First-principles data

β-Si3N4(0001) surface with 6.0 NH2 and 6.0 NH groups per nm², N atom (in Cl4H3N2Si2; bonded to H, N and Si; accepting an H bond from N) of the adsorbed product of the step N-Si(SiCl3)Cl2* + N2H4 → N-Si(SiCl3)Cl(NHNH2)* + HCl (earlier: Si2Cl6 binds at N-H and loses Cl as HCl; SiCl3 = trichlorosilyl), adsorbed at a surface density of 0.67 × 10¹⁴ per cm² by PBEsol ΔSCF on r²SCAN+rVV10 geometries (remark: not checked against measurements; the product may have lower forms) => core-level N 1s binding-energy shift (relative to N bonded to 2 H and N in gaseous N2H4) -2.16 eV
SiO2 on Si3N4, N atom (bonded to 1 N at 1.51 Å and 2 Si at 1.72 to 1.82 Å; 2.6 Å from the defect's centre; 3.5 Å into the amorphous Si3N4 from the interface) at interstitial O (charge 0; 2.4 Å into the amorphous Si3N4 from the interface) in a stack by PBEsol ΔSCF on HSE06 geometries (remark: atoms' shifts narrowly missed their lab check; one small model of the interface; atoms move off their sites) => core-level N 1s binding-energy shift (relative to the same atom without the defect) 0.86 eV, initial-state part of the N 1s shift (relative to the same atom without the defect) 0.63 eV, final-state (screening) part of the N 1s shift (relative to the same atom without the defect) 0.23 eV